DFT results

GGA-PBEsol predicts that In substituting for Al (site 2 of 4) in NiCu5Al4 [P3m1] (25% In) has a length of lattice vector a of 2.733 Å, a lattice parameter c of 21.51 Å, an average of the 12 shortest interatomic distances from the doping site of 2.932 Å and a lattice volume change on a per-atom basis of 7.580 %.
HSE predicts that a neutral Se vacancy in K2PbSSe [P-1] (30-atom cell, from the pure elements) has a defect formation energy of 2.6 eV.
DFT-LDA gives Y2Si2O7 [P43212] a calculated band gap of 5.1 eV.
r²SCAN gives TaNbNi₂Si₄ (tantalum niobium nickel silicide) [P4mm] a total magnetic moment per atom of 0.1 μB/atom.
N12 predicts that Fe substituting for Cu in SrCuGe [P-6m2] (1 in 8) has a spin polarization P close to the Fermi level of -3.07 %, a net spin magnetization integrated over the cell of 1.856 μB and a largest on-site spin moment of 1.876 μB.
r²SCAN gives Ge replacing C (Ge_C) (site 1 of 2) in ZrTa₄C₃ (zirconium tantalum carbide) [P6₃/mmc] (16.7% Ge doping) a length of lattice vector a of 3.136 Å, a lattice parameter c of 27.16 Å, an average of the 6 shortest interatomic distances from the doping site of 2.790 Å and a lattice volume change on a per-atom basis of 5.526 %.
r²SCAN gives a neutral Cu vacancy defect (Vac_Cu) (site 1 of 5) in ScZrCu₁₀ intermetallic [Pmmm] (24-atom supercell) a density of states within about 0.4 eV of the Fermi energy of 0.596 states/eV per atom.
GGA-PBEsol predicts that the (100) facet of TiV₂Mn intermetallic [Immm] (4.4 Å thin film) (remark: doubtful) has a density of states within about 0.2 eV of the Fermi energy of 1.143 states/eV per atom, a spin polarization P close to the Fermi level of -5.95 % and a largest on-site spin moment of 3.157 μB.
HSE12s gives Ga₄AlAsSb₄ [Cm] a calculated widest DOS gap near the Fermi level E_F of 0.949 eV and a calculated E_LUMO − E_HOMO of 0.949 eV.
HSE06+D3 predicts that a nanosheet of ZrTeS₄ [P2/m] (layer number N = 1) has a mean nearest-neighbor separation of 2.579 Å, a vertical distance between the top and bottom atoms of 2.925 Å, a length of lattice vector a of 3.709 Å and a cell length b of 6.531 Å.
HISS+SOC gives In₃P₂Sb (110) [Cmc2₁] (8.4 Å thin film) (remark: doubtful: it includes the strain energy of another functional's geometry) a surface energy of 0.5 J/m².
HSE gives Mn replacing Fe (Mn_Fe) in Cr₃Fe₃GeAs₂ [P31m] (1 out of 9) (remark: doubtful: the cell isn't fully relaxed) a substitutional energy of 0.1 eV.
r2SCAN+D3(BJ) gives ordered HfS₀.₂Se₁.₈ [Cm] a hole effective mass m_h* harmonically averaged over directions of 0.565 m_0.
PBEsol+DMFT predicts that LaMn₂GeSi (100) [I4mm] (8.0 Å thin film) has a maximum long-time d-shell magnetic moment in the paramagnetic phase of 2.835 μB and a largest instantaneous d-shell magnetic moment of 3.141 μB.
SevenNet-0 (machine-learned potential) predicts that S replacing O (S_O) (3-fold site) in AgPd₂AuO₄ (silver palladium gold oxide) [P2/m] (1 out of 12) has a substitutional energy of 0.7 eV.
r²SCAN gives Mg₄CdGeS₄Te₂ [Cm] a V/N of 21 Å³/atom.